Computed values

1. low-density non-crystalline InGaZnO4 (mass density 5.24 g/cm³), Zn atom (bonded to 4 O; 3.50 Å from the defect) at interstitial H (charge -1; as H on metal; nearest metals Zn at 1.8 Å, In at 1.9 Å, In at 2.8 Å, Ga at 2.8 Å and In at 3.1 Å): HSE06 on r2SCAN geometries (remark: such values missed their lab check; a learned potential made the glass; usually not the lowest form at this charge) quadrupole coupling C_Q of ⁶⁷Zn 20.0 MHz